With RPBE on rescaled r2SCAN geometries, we obtain for an unsupported 3.04-nm-thick nanosheet with (110) faces, made of NiAl (nickel monoaluminide) (Pm3̄m) (thickness: 15 atomic layers, top-side adsorbate: ordered F at 8.6 atoms/nm², temperature: 300 K, transport direction: [11̄0]) (remark: not checked against measurements) a ballistic conductance per unit width for a Fermi level shift of -0.2 eV of 33.5 G₀/nm, a ballistic conductance per unit width for a Fermi level shift of -0.1 eV of 33.5 G₀/nm, a ballistic conductance per unit width for a Fermi level shift of +0.1 eV of 32.5 G₀/nm and a ballistic conductance per unit width for a Fermi level shift of +0.2 eV of 33.2 G₀/nm.

Calculations on the I–Re pair (neutral atoms, isolated) (lowest electronic state found, head-on collision, vs. center-of-mass energy) with scalar-relativistic r2SCAN (remark: not checked against measurements; lacks spin-orbit coupling, which matters here) yield a classical turning point at 1 eV of 2.033 Å, a classical turning point at 3 eV of 1.946 Å, a classical turning point at 10 eV of 1.778 Å, a classical turning point at 30 eV of 1.558 Å and a classical turning point at 100 eV of 1.273 Å.

With DFT-r2SCAN, we obtain for As replacing Si next to an interstitial O atom (As_Si–Oᵢ) in 4H-silicon carbide (4H polytype, -1 charge state, Si site with 4 C neighbors at 1.88–1.89 Å) a Bader charge on a single Si atom at 3.0 Å from the defect centre of 2.79 e, a Bader charge on a single C atom at 3.1 Å from the defect centre of -2.28 e, a Bader charge on a single C atom at 3.3 Å from the defect centre of -2.71 e, a Bader charge on a single C atom at 3.4 Å from the defect centre of -2.70 e, a Bader charge on a single Si atom at 3.7 Å from the defect centre of 2.72 e and a Bader charge on a single C atom at 3.8 Å from the defect centre of -2.71 e.

Calculations on gaseous SiMe2 (name: dimethylsilicon) with binary-encounter-Bethe (BEB) theory on Hartree-Fock orbitals with an ωB97M-V threshold (remark: not checked against measurements) yield a σ_max (total electron-impact ionization) of 9.86 Å² and an electron energy at the ionization cross section maximum of 64 eV.